r2SCAN predicts that Ho2 O7 Sc1 Ta1 (space group Imma) has a density of 8.11 g/cm^3 and an energy relative to competing phases of 41 meV atom⁻¹. r2SCAN+rVV10 gives AgAlTe2 (space group I-42d) a density of 5.35 g/cm^3, an energy relative to competing phases of -32 meV atom⁻¹ and a cohesive energy per atom of 3.38 eV per atom. r2SCAN predicts that As3 Na1 Te2 (space group P-3m1) has a density of 5.47 g/cm^3, an energy relative to competing phases of 164 meV atom⁻¹ and a cohesive energy per atom of 2.51 eV per atom. r2SCAN gives F6 K2 Li1 Tl1 (space group I4/m) a density of 4.62 g/cm^3 and a cohesive energy per atom of 3.75 eV per atom. optB86b-vdW gives Al1 Bi2 In1 Se6 (space group Pm) a density of 6.52 g/cm^3 and an energy relative to competing phases of 39 meV atom⁻¹. r2SCAN+rVV10 gives As1 Ba2 Cl1 (space group R-3m) a density of 4.45 g/cm^3, an energy relative to competing phases of -17 meV atom⁻¹ and a cohesive energy per atom of 4.24 eV per atom. r2SCAN+rVV10 predicts that Pt1 Rb2 Sb2 (space group Cmcm) has a density of 5.80 g/cm^3, an energy relative to competing phases of -7 meV atom⁻¹ and a cohesive energy per atom of 3.23 eV per atom. r2SCAN+U predicts that La2CoMnO6 (space group R-3) has a density of 6.86 g/cm^3 and an energy relative to competing phases of -34 meV atom⁻¹. r2SCAN predicts that Ag1 Cl4 Na3 (space group Pm-3m) has a density of 3.04 g/cm^3, an energy relative to competing phases of 0 meV atom⁻¹ and a cohesive energy per atom of 3.15 eV per atom. r2SCAN+rVV10 predicts that B1 Cs1 Se2 (space group C2/c) has a density of 4.39 g/cm^3, an energy relative to competing phases of 21 meV atom⁻¹ and a cohesive energy per atom of 3.91 eV per atom. Experiment gives Ca3As2 (phase not stated) a density of 3.031 g/cm³ (298 K). r2SCAN gives tricalcium diarsenide (Ca$_{3}$As$_{2}$) (space group Pbcn) a density of 2.99 g/cm^3, an energy relative to competing phases of 36 meV atom⁻¹ and a cohesive energy per atom of 3.74 eV per atom. r2SCAN+rVV10 predicts that As1 Ca3 N1 (space group Imma) has a density of 3.29 g/cm^3, an energy relative to competing phases of -152 meV atom⁻¹ and a cohesive energy per atom of 4.23 eV per atom. r2SCAN gives Re2 Ta1 V1 (space group Fm-3m) a density of 16.66 g/cm^3, an energy relative to competing phases of 62 meV atom⁻¹, a cohesive energy per atom of 7.34 eV per atom and a density of states at the Fermi level of 0.27 per eV per atom. r2SCAN gives Li1 P4 Rh6 (space group P-6m2) a density of 8.32 g/cm^3, an energy relative to competing phases of 37 meV atom⁻¹, a cohesive energy per atom of 5.16 eV per atom and a density of states at the Fermi level of 0.39 per eV per atom. r2SCAN gives Ag1 S2 Zr1 (space group P6$_{3}$/mmc) a density of 4.97 g/cm^3 and a cohesive energy per atom of 4.80 eV per atom. r2SCAN+rVV10 gives Li1 O1 Rb1 (space group P2$_{1}$/m) a density of 3.51 g/cm^3 and a cohesive energy per atom of 3.32 eV per atom. r2SCAN gives Sr2ScO2(AsO4) (space group Cmc21) a density of 4.32 g/cm^3, an energy relative to competing phases of 71 meV atom⁻¹ and a cohesive energy per atom of 5.60 eV per atom. In the lab, TiO (phase not stated) shows a density of 4.9 g/cm³ and a cohesive energy of 6.44 eV per atom. r2SCAN gives TiO (space group P-62m) a density of 5.17 g/cm^3, an energy relative to competing phases of -70 meV atom⁻¹, a cohesive energy per atom of 6.57 eV per atom and a density of states at the Fermi level of 0.09 per eV per atom. r2SCAN+rVV10 gives F8 H4 K2 Pd1 (space group P-1) a density of 2.83 g/cm^3 and a cohesive energy per atom of 3.55 eV per atom. r2SCAN+rVV10 predicts that RaAgO2 (space group P4/mmm) has a density of 8.65 g/cm^3, an energy relative to competing phases of -13 meV atom⁻¹, a cohesive energy per atom of 4.20 eV per atom and a density of states at the Fermi level of 0.15 per eV per atom. r2SCAN gives Al3 Zn1 Zr2 (space group R-3m) a density of 5.27 g/cm^3, an energy relative to competing phases of -20 meV atom⁻¹, a cohesive energy per atom of 4.52 eV per atom and a density of states at the Fermi level of 0.42 per eV per atom. r2SCAN+rVV10 predicts that Cu4Te3Se (space group Pmm2) has a density of 6.86 g/cm^3, an energy relative to competing phases of 11 meV atom⁻¹, a cohesive energy per atom of 3.43 eV per atom and a density of states at the Fermi level of 0.56 per eV per atom. r2SCAN+rVV10 predicts that K6AuTlSe3 (space group P63mc) has a density of 3.94 g/cm^3, an energy relative to competing phases of 135 meV atom⁻¹ and a cohesive energy per atom of 2.73 eV per atom. r2SCAN gives Nd2Ti2O5Se2 (space group C2/m) a density of 4.81 g/cm^3 and an energy relative to competing phases of 78 meV atom⁻¹.